Calculated properties

We ran HSE on tetragonal CuInSe2(110) on tetragonal AlGaAs2(112) [zincblende (110)], lattice match 2 (remark: not checked against measurements) and found that its VBM of CuInSe2 relative to AlGaAs2 is 0.00 eV and its CBM of CuInSe2 relative to AlGaAs2 is -1.03 eV. We ran r²SCAN+rVV10 with HSE06 band edges on cubic ZnSe(100) on cubic BaO(100) and found that its VBM of ZnSe relative to BaO is 0.89 eV and its CBM of ZnSe relative to BaO is 0.00 eV.